Simulation summary

compound & system & theory & remark & result \\
\hline
(0001) face of beta-Si$_3$N$_4$ carrying 6.0 NH$_2$ and 6.0 NH groups per square nanometer & etch step (*N)2(*NH)SiH + HF(g) + H2O(g) → (*N)2SiHF···*NH2 + H2O(g) (HF adding across the Si-N back bond (to *NH), with H2O as the proton's relay), 1.50 nm² slab model & transition-state theory on HSE06-D3(BJ)//r2SCAN+rVV10 & r2SCAN+rVV10 missed its lab check on barriers; the products lie above the transition state & decadic logarithm of the barrier-crossing rate constant in s⁻¹ from the adsorbed state at 25 °C -5.4; decadic logarithm of the barrier-crossing rate constant in s⁻¹ from the adsorbed state at 250 °C 2.2; decadic logarithm of the barrier-crossing rate constant in s⁻¹ from the adsorbed state at 600 °C 6.2 \\
OH-terminated α-cristobalite SiO$_2$(101), 4.9 single SiOH/nm² & reaction O-AlMe2* + O3 → O-AlMe(OOOMe)* (oxidant's insertion; following O-H* + AlMe3 → O-AlMe2* + CH4; the grafted Al is bonded to one O and one OH of the surface), lateral cell area of 1.63 nm² & transition-state theory on RPBE//r2SCAN+rVV10 & not checked against measurements; a barrierless path may exist; a lower path may exist; one determinant describes ozone poorly; the surface has already gained unpaired spins & log k (base 10, s⁻¹) referenced to the adsorbed state, T = 100 °C 10.3; log k (base 10, s⁻¹) referenced to the adsorbed state, T = 200 °C 10.7; log k (base 10, s⁻¹) referenced to the adsorbed state, T = 300 °C 10.9; log k (base 10, s⁻¹) referenced to the adsorbed state, T = 400 °C 11.0 \\